## missing oxygen atom in an amorphous InGaZnO4 network quenched at 3 K/ps, 168-atom supercell, sample 4
DD-PBE0 results
remark: a learned potential made the glass; not checked against measurements
percolation threshold energy for long-range hopping above the most stable site, charge state +2: 2.11 eV

## oxygen vacancy in amorphous indium–gallium–zinc oxide (In:Ga:Zn atomic ratio 10:1:1), 177-atom supercell, sample 4
HSE06 (relaxed in HSE06) results
remark: a learned potential made the glass; not checked against measurements; the highest saddle's energy is only estimated; a lower path may be missing
percolation threshold energy for long-range hopping above the most stable site, charge state +2: 1.29 eV

## interstitial hydrogen in amorphous indium gallium zinc oxide (In:Ga:Zn = 1:1:2), 162-atom supercell, sample 1
r2SCAN results
remark: a learned potential made the glass; the activation energy is too high, to judge by measurements
percolation threshold energy for long-range hopping above the most stable site, charge state +1: 1.20 eV

## oxygen vacancy in amorphous indium–gallium–zinc oxide (In:Ga:Zn atomic ratio 2:1:3), 162-atom supercell, sample 6
HSE06 (relaxed in HSE06) results
remark: a learned potential made the glass; not checked against measurements
percolation threshold energy for long-range hopping above the most stable site, charge state +2: 1.30 eV

## interstitial hydrogen in amorphous indium gallium zinc oxide (In:Ga:Zn = 4:1:1), 174-atom supercell, sample 4
HSE06 results
remark: a learned potential made the glass; the activation energy is too high, to judge by measurements
percolation threshold energy for long-range hopping above the most stable site, charge state +1: 1.47 eV

## interstitial H in amorphous In-Ga-Zn oxide (In:Ga:Zn = 3:1:1), 168-atom sample no. 3
HISS results
remark: a learned potential made the glass; the activation energy is too high, to judge by measurements; corrected for the glass's own relaxation
percolation threshold energy for long-range hopping above the most stable site, charge state +1: 1.64 eV

## interstitial hydrogen in amorphous indium gallium zinc oxide (In:Ga:Zn = 3:2:1), 174-atom supercell, sample 2
HSE06 results
remark: a learned potential made the glass; the activation energy is too high, to judge by measurements
percolation threshold energy for long-range hopping above the most stable site, charge state +1: 1.08 eV

## hydrogen interstitial (H_i) in amorphous In-Ga oxide with In:Ga = 1:2, 180-atom supercell, sample 5
DD-PBE0 results
remark: a learned potential made the glass; the activation energy is too high, to judge by measurements
percolation threshold energy for long-range hopping above the most stable site, charge state +1: 1.40 eV